{"compound": "Pt3Cu8", "space_group": "C2/m", "system": "neutral C interstitial, 33-atom cell, Pt-rich", "method": "PBEsol", "formation energy [eV]": 2.40}
{"compound": "Sn2CoZr6", "space_group": "P-62m", "system": "neutral Zr on the Sn site (Zr_Sn), 27-atom supercell, elemental reference states", "method": "HSE06", "remark": "doubtful: it includes the strain energy of another functional's geometry", "formation energy [eV]": 2.06}
{"compound": "PtPd4Se8", "space_group": "R-3m", "system": "neutral Pt vacancy, 52-atom cell, from the pure elements", "method": "LDA", "remark": "doubtful: it includes the strain energy of another functional's geometry", "formation energy [eV]": 0.04}
{"compound": "W3GeSi5", "space_group": "Fmm2", "system": "neutral Ge on the W site (Ge_W) (next to 3 Ge and 7 Si), 27-atom supercell, elemental reference states", "method": "vdW-DF2", "remark": "doubtful: it includes the strain energy of another functional's geometry", "formation energy [eV]": 5.04}
{"compound": "Y3Sc2GaN6", "space_group": "Cm", "system": "neutral Sc-on-Y antisite (site 2 of 3), 36-atom cell, from the pure elements", "method": "WC", "remark": "doubtful: it includes the strain energy of another functional's geometry", "formation energy [eV]": -0.13}
{"compound": "AlAu2Mn", "space_group": "P6_3/mmc", "system": "neutral Au vacancy (V_Au), 32-atom supercell, elemental reference states", "method": "r²SCAN", "remark": "doubtful", "formation energy [eV]": 1.25}
{"compound": "InNi2Pu2", "space_group": "P4/mbm", "system": "neutral Ni on the Pu site (Ni_Pu), 30-atom supercell, elemental reference states", "method": "LDA", "remark": "not the ground state; doubtful: it includes the strain energy of another functional's geometry", "formation energy [eV]": 1.64}
{"compound": "YFrO2", "space_group": "P6_3/mmc", "system": "neutral native O interstitial (O_i), 32-atom supercell, elemental reference states", "method": "r²SCAN+D3(BJ)-ATM", "formation energy [eV]": 2.19}